A surface Co atom (bonded to 7 Si, and to Br and Ti of the adsorbate; 0.3 Å below the adsorbate-free surface's top heavy atom) beside reacted TiBr4 (split into Br3Ti (on Co and Si) and Br (on Co and Si)) on Si-terminated bare CoSi2(111) surface (outermost trilayer Si-Co-Si) (areal coverage of 0.91 per square nanometer) was studied in r2SCAN+rVV10 (remark: other products may be lower), where its shortest bond length Co-Si equals 2.28 Å, its longest bond length Co-Si equals 2.54 Å, its bond length Co-Br (to the adsorbate) equals 2.54 Å and its bond length Co-Ti (to the adsorbate) equals 2.77 Å.